CuAuTe4 in P2/c by r2SCAN+rVV10 -> Drude plasma frequency 1.04 eV, rms Fermi velocity ⟨v_F²⟩^(1/2) 4.05 ×10⁵ m/s, interconnect figure of merit ρλ 198 ×10⁻¹⁶ Ω m², ω_p,min 0.80 eV, ω_p,max 1.17 eV, best-axis ρλ 165 ×10⁻¹⁶ Ω m²
Ga₃NiLa₃ in C2/m by r2SCAN -> Drude plasma frequency 2.16 eV, rms Fermi velocity ⟨v_F²⟩^(1/2) 2.39 ×10⁵ m/s, interconnect figure of merit ρλ 27.5 ×10⁻¹⁶ Ω m², ω_p,min 1.93 eV, ω_p,max 2.28 eV, best-axis ρλ 24.6 ×10⁻¹⁶ Ω m²
PdNi₆Ca₃B₂ in R3̄m by r2SCAN -> Drude plasma frequency 2.52 eV, rms Fermi velocity ⟨v_F²⟩^(1/2) 3.99 ×10⁵ m/s, interconnect figure of merit ρλ 32.9 ×10⁻¹⁶ Ω m², ω_p,min 2.09 eV, ω_p,max 3.22 eV, best-axis ρλ 22.0 ×10⁻¹⁶ Ω m²
Ga₃In₃ZnGe₂ in P6̄2m by r2SCAN -> Drude plasma frequency 6.63 eV, rms Fermi velocity ⟨v_F²⟩^(1/2) 9.69 ×10⁵ m/s, interconnect figure of merit ρλ 11.7 ×10⁻¹⁶ Ω m², ω_p,min 6.56 eV, ω_p,max 6.76 eV, best-axis ρλ 11.3 ×10⁻¹⁶ Ω m²
Ba2SrAg2 in P4/mbm by r2SCAN -> Drude plasma frequency 2.19 eV, rms Fermi velocity ⟨v_F²⟩^(1/2) 3.33 ×10⁵ m/s, interconnect figure of merit ρλ 35.9 ×10⁻¹⁶ Ω m², ω_p,min 2.18 eV, ω_p,max 2.19 eV, best-axis ρλ 35.3 ×10⁻¹⁶ Ω m²
Sn₃CuRu₂Mg₃ in P6̄2m by r2SCAN -> Drude plasma frequency 3.37 eV, rms Fermi velocity ⟨v_F²⟩^(1/2) 4.24 ×10⁵ m/s, interconnect figure of merit ρλ 20.5 ×10⁻¹⁶ Ω m², ω_p,min 3.15 eV, ω_p,max 3.48 eV, best-axis ρλ 20.2 ×10⁻¹⁶ Ω m²
InAu₂Sc₃ in P4/mmm by r2SCAN -> Drude plasma frequency 4.29 eV, rms Fermi velocity ⟨v_F²⟩^(1/2) 4.51 ×10⁵ m/s, interconnect figure of merit ρλ 13.3 ×10⁻¹⁶ Ω m², ω_p,min 4.04 eV, ω_p,max 4.41 eV, best-axis ρλ 13.1 ×10⁻¹⁶ Ω m²
AlZr₆Sb₂ in P6̄2m by r2SCAN -> Drude plasma frequency 2.02 eV, rms Fermi velocity ⟨v_F²⟩^(1/2) 3.42 ×10⁵ m/s, interconnect figure of merit ρλ 42.1 ×10⁻¹⁶ Ω m², ω_p,min 1.39 eV, ω_p,max 2.88 eV, best-axis ρλ 21.1 ×10⁻¹⁶ Ω m²
Sc₆BSe₅ in C2/m by r2SCAN -> Drude plasma frequency 3.47 eV, rms Fermi velocity ⟨v_F²⟩^(1/2) 4.31 ×10⁵ m/s, interconnect figure of merit ρλ 18.3 ×10⁻¹⁶ Ω m², ω_p,min 3.35 eV, ω_p,max 3.61 eV, best-axis ρλ 16.4 ×10⁻¹⁶ Ω m²
ZnCoAs in P4/nmm by r2SCAN -> Drude plasma frequency 3.26 eV, rms Fermi velocity ⟨v_F²⟩^(1/2) 4.01 ×10⁵ m/s, interconnect figure of merit ρλ 19.3 ×10⁻¹⁶ Ω m², ω_p,min 1.44 eV, ω_p,max 3.85 eV, best-axis ρλ 13.9 ×10⁻¹⁶ Ω m²
Zr₄C₂BiP in P6̄m2 by r2SCAN -> Drude plasma frequency 3.52 eV, rms Fermi velocity ⟨v_F²⟩^(1/2) 4.13 ×10⁵ m/s, interconnect figure of merit ρλ 18.1 ×10⁻¹⁶ Ω m², ω_p,min 1.46 eV, ω_p,max 4.19 eV, best-axis ρλ 13.1 ×10⁻¹⁶ Ω m²
ZnAgTi in P4/nmm by r2SCAN -> Drude plasma frequency 3.99 eV, rms Fermi velocity ⟨v_F²⟩^(1/2) 5.10 ×10⁵ m/s, interconnect figure of merit ρλ 16.4 ×10⁻¹⁶ Ω m², ω_p,min 2.92 eV, ω_p,max 4.43 eV, best-axis ρλ 13.2 ×10⁻¹⁶ Ω m²
Cr₅B₃ in I4/mcm by r2SCAN -> Drude plasma frequency 4.39 eV, rms Fermi velocity ⟨v_F²⟩^(1/2) 3.10 ×10⁵ m/s, interconnect figure of merit ρλ 8.33 ×10⁻¹⁶ Ω m², ω_p,min 4.19 eV, ω_p,max 4.76 eV, best-axis ρλ 7.41 ×10⁻¹⁶ Ω m²
Pb₃Gd in Pm3̄m by r2SCAN -> Drude plasma frequency 6.00 eV, rms Fermi velocity ⟨v_F²⟩^(1/2) 7.80 ×10⁵ m/s, interconnect figure of merit ρλ 11.8 ×10⁻¹⁶ Ω m²
Sc6ZrSn in P4/mmm by r2SCAN -> Drude plasma frequency 1.95 eV, rms Fermi velocity ⟨v_F²⟩^(1/2) 2.13 ×10⁵ m/s, interconnect figure of merit ρλ 31.2 ×10⁻¹⁶ Ω m², ω_p,min 1.54 eV, ω_p,max 2.58 eV, best-axis ρλ 20.3 ×10⁻¹⁶ Ω m²
Sr2MgPd2Al in Ibam by r2SCAN -> Drude plasma frequency 4.04 eV, rms Fermi velocity ⟨v_F²⟩^(1/2) 5.44 ×10⁵ m/s, interconnect figure of merit ρλ 17.9 ×10⁻¹⁶ Ω m², ω_p,min 2.45 eV, ω_p,max 4.73 eV, best-axis ρλ 13.6 ×10⁻¹⁶ Ω m²
V₂AgBr₆ in P3̄1m by r2SCAN+U+rVV10 -> Drude plasma frequency 0.55 eV, rms Fermi velocity ⟨v_F²⟩^(1/2) 0.88 ×10⁵ m/s, interconnect figure of merit ρλ 162 ×10⁻¹⁶ Ω m², ω_p,min 0.35 eV, ω_p,max 0.62 eV, best-axis ρλ 129 ×10⁻¹⁶ Ω m²
TaNiGe in Pnma by r2SCAN -> Drude plasma frequency 2.89 eV, rms Fermi velocity ⟨v_F²⟩^(1/2) 3.22 ×10⁵ m/s, interconnect figure of merit ρλ 19.6 ×10⁻¹⁶ Ω m², ω_p,min 2.60 eV, ω_p,max 3.38 eV, best-axis ρλ 14.3 ×10⁻¹⁶ Ω m²
PdBe4Al in F-43m by r2SCAN -> Drude plasma frequency 5.47 eV, rms Fermi velocity ⟨v_F²⟩^(1/2) 8.03 ×10⁵ m/s, interconnect figure of merit ρλ 13.5 ×10⁻¹⁶ Ω m²
B19 MoIr in Pmma by r2SCAN -> Drude plasma frequency 6.85 eV, rms Fermi velocity ⟨v_F²⟩^(1/2) 6.38 ×10⁵ m/s, interconnect figure of merit ρλ 7.03 ×10⁻¹⁶ Ω m², ω_p,min 6.56 eV, ω_p,max 7.34 eV, best-axis ρλ 5.94 ×10⁻¹⁶ Ω m²
HfRu2RhB in P4/mmm by r2SCAN -> Drude plasma frequency 4.00 eV, rms Fermi velocity ⟨v_F²⟩^(1/2) 5.08 ×10⁵ m/s, interconnect figure of merit ρλ 16.2 ×10⁻¹⁶ Ω m², ω_p,min 3.34 eV, ω_p,max 4.30 eV, best-axis ρλ 14.4 ×10⁻¹⁶ Ω m²
Ni₅CaAs₂ in Immm by r2SCAN -> Drude plasma frequency 3.12 eV, rms Fermi velocity ⟨v_F²⟩^(1/2) 2.81 ×10⁵ m/s, interconnect figure of merit ρλ 15.9 ×10⁻¹⁶ Ω m², ω_p,min 3.04 eV, ω_p,max 3.24 eV, best-axis ρλ 13.9 ×10⁻¹⁶ Ω m²
NaCl-type PaC by r2SCAN -> Drude plasma frequency 5.64 eV, rms Fermi velocity ⟨v_F²⟩^(1/2) 5.14 ×10⁵ m/s, interconnect figure of merit ρλ 8.32 ×10⁻¹⁶ Ω m²
Zn₂NiY₃ in Pnma by r2SCAN -> Drude plasma frequency 2.20 eV, rms Fermi velocity ⟨v_F²⟩^(1/2) 2.57 ×10⁵ m/s, interconnect figure of merit ρλ 28.2 ×10⁻¹⁶ Ω m², ω_p,min 1.80 eV, ω_p,max 2.57 eV, best-axis ρλ 20.9 ×10⁻¹⁶ Ω m²
Mg8IrPt2 in C2/m by r2SCAN -> Drude plasma frequency 5.18 eV, rms Fermi velocity ⟨v_F²⟩^(1/2) 7.37 ×10⁵ m/s, interconnect figure of merit ρλ 14.5 ×10⁻¹⁶ Ω m², ω_p,min 4.43 eV, ω_p,max 5.59 eV, best-axis ρλ 12.5 ×10⁻¹⁶ Ω m²
TaTiB₄ in I4̄m2 by r2SCAN -> Drude plasma frequency 6.12 eV, rms Fermi velocity ⟨v_F²⟩^(1/2) 7.57 ×10⁵ m/s, interconnect figure of merit ρλ 10.2 ×10⁻¹⁶ Ω m², ω_p,min 5.49 eV, ω_p,max 6.40 eV, best-axis ρλ 9.58 ×10⁻¹⁶ Ω m²
Mn2Co2NiIrAl2 in P-4m2 by r2SCAN -> Drude plasma frequency 3.45 eV, rms Fermi velocity ⟨v_F²⟩^(1/2) 4.48 ×10⁵ m/s, interconnect figure of merit ρλ 19.4 ×10⁻¹⁶ Ω m², ω_p,min 3.16 eV, ω_p,max 3.59 eV, best-axis ρλ 17.8 ×10⁻¹⁶ Ω m²
Rh₂SbTe₃ in Pm by r2SCAN -> Drude plasma frequency 3.13 eV, rms Fermi velocity ⟨v_F²⟩^(1/2) 4.42 ×10⁵ m/s, interconnect figure of merit ρλ 24.0 ×10⁻¹⁶ Ω m², ω_p,min 2.78 eV, ω_p,max 3.38 eV, best-axis ρλ 21.4 ×10⁻¹⁶ Ω m²
InRhNi₂B in P4/mmm by r2SCAN -> Drude plasma frequency 4.13 eV, rms Fermi velocity ⟨v_F²⟩^(1/2) 3.59 ×10⁵ m/s, interconnect figure of merit ρλ 11.7 ×10⁻¹⁶ Ω m², ω_p,min 3.69 eV, ω_p,max 4.33 eV, best-axis ρλ 10.9 ×10⁻¹⁶ Ω m²
AgPtLa₃ in P1̄ by r2SCAN -> Drude plasma frequency 2.29 eV, rms Fermi velocity ⟨v_F²⟩^(1/2) 2.60 ×10⁵ m/s, interconnect figure of merit ρλ 26.2 ×10⁻¹⁶ Ω m², ω_p,min 2.07 eV, ω_p,max 2.42 eV, best-axis ρλ 23.6 ×10⁻¹⁶ Ω m²
RhCr₂Te₄ in Fdd2 by r2SCAN -> Drude plasma frequency 1.50 eV, rms Fermi velocity ⟨v_F²⟩^(1/2) 2.45 ×10⁵ m/s, interconnect figure of merit ρλ 58.5 ×10⁻¹⁶ Ω m², ω_p,min 1.20 eV, ω_p,max 1.66 eV, best-axis ρλ 51.2 ×10⁻¹⁶ Ω m²
Y₃CaAs₄ in P2/c by r2SCAN+rVV10 -> Drude plasma frequency 2.80 eV, rms Fermi velocity ⟨v_F²⟩^(1/2) 4.62 ×10⁵ m/s, interconnect figure of merit ρλ 31.5 ×10⁻¹⁶ Ω m², ω_p,min 2.50 eV, ω_p,max 3.01 eV, best-axis ρλ 27.7 ×10⁻¹⁶ Ω m²